First-principles data

[scalar-relativistic LDA] an isolated pair of neutral He and Cd atoms, lowest electronic state found, relative to the separate atoms (remark: not checked against measurements): interaction potential at an internuclear distance of 0.07 Å = 11191.5 eV, interaction potential at an internuclear distance of 0.1 Å = 6493.4 eV, interaction potential at an internuclear distance of 0.125 Å = 4479.4 eV, interaction potential at an internuclear distance of 0.15 Å = 3254.0 eV, interaction potential at an internuclear distance of 0.2 Å = 1925.8 eV, interaction potential at an internuclear distance of 0.25 Å = 1251.7 eV
[HSE06-D3(BJ)//r2SCAN+rVV10] NH2-terminated α-cristobalite SiO2(101) (4.9 groups per nm²), reaction N-H* + SiCl4 → N-SiCl3* + HCl (first ligand exchange), calculated in a cell of 1.63 square nanometers (remark: not checked against measurements; the surface is metastable, as it has a lower form): reactant adsorption energy (negative if bound) = -0.53 eV, E(separated products) − E(separated reactants) = -0.22 eV, E(separated products) − E(separated reactants) at the best site found = -0.31 eV, relative energy of the adsorbed product state before desorption (separated reactants = 0) = -0.42 eV, E_des of the gas-phase product = 0.20 eV
[r2SCAN+rVV10] PSG with a 1:8 P:Si atomic ratio (modeled as Si32P4O74), reaction P-O + HCl → P-Cl + H-O of one molecule with one P-O bond, one representative 1.56 Å P–O bond in a 144° P–O–Si linkage, with 4 O ligands on the attacked P and 1 P and 1 Si on the leaving O (remark: this method missed its lab check on reaction energies; the glass is a bond-switching model): reaction free energy (25 °C, 1 bar of each gas) = 1.12 eV, reaction free energy (400 °C, 1 bar of each gas) = 1.69 eV, reaction free energy (900 °C, 1 bar of each gas) = 2.43 eV
[RPBE ΔSCF on r2SCAN+rVV10 geometries] clean (110)-oriented NiAl surface, O atom (bonded to C, and to Al of the surface; one of 2 alike) of intact adsorbed W(CO)6, at a coverage of 1.08/nm² (remark: its lab check passed, but had no case like this; at best metastable, as a reacted form is lower): O 1s XPS peak position on a Fermi-referenced binding-energy scale calibrated with one measured line = 531.60 eV
[GGA-PBEsol] clean Si(001)-2×1, band of the symmetric Si-Cl stretch of Cl bonded to Si (mixed with the motion of the slab's own bonds; Si-Si stretch of Si bonded to three Cl and Si; one mode per cell) at the reacting site after the step SiHCl3(g) → SiCl3* + H* (at the two atoms of one dimer (bare Si and bare Si)), 2.4 nm² cell (remark: not checked against measurements; the product may have lower forms; less sure, as it couples to atoms that were held): surface-normal component of the infrared intensity per cell = 3.9 km/mol
[LAK on r2SCAN geometries] amorphous multicomponent oxide with In, Ga and Zn cations in a mole ratio of 1:3:2, O atom (bonded to 1 In, 2 Ga and 1 Zn at 1.94 to 2.10 Å), defect-free, melt-quenched sample 3 (remark: such values missed their lab check; a learned potential made the glass): ¹⁷O quadrupolar coupling constant C_Q = -1.68 MHz
[transition-state theory on optB88-vdW//r2SCAN+rVV10] pristine Cu(111), HfI4 adsorbed on a full inhibitor layer of pyridine (bound by pyridine → C5H4N* + ½ H2; 4.7 per nm²), less one molecule per cell,, A = 1.48 nm², P = 10 Pa (remark: not checked against measurements; the inhibitors move aside, over an unknown barrier; with estimated vibrations): log10 of the equilibrium fractional coverage of the molecular (non-dissociated) precursor state at 250 °C, ignoring its reactions = -3.2
[PBEsol + Boltzmann transport with a constant mean free path] Sc3As2 (Pnma), r2SCAN structure, axes b < a < c (remark: not checked against measurements): transverse orbital magnetoresistance Δρ/ρ at Bλ = 100 T nm (averaged over three axes) = 1.7 %, transverse orbital magnetoresistance Δρ/ρ at Bλ = 1000 T nm (averaged over three axes) = 50 %, relative resistivity change from orbital motion in a longitudinal magnetic field, averaged over three axes at Bℓ = 100 T nm = 0.60 %, relative resistivity change from orbital motion in a longitudinal magnetic field, averaged over three axes at Bℓ = 1000 T nm = 16 %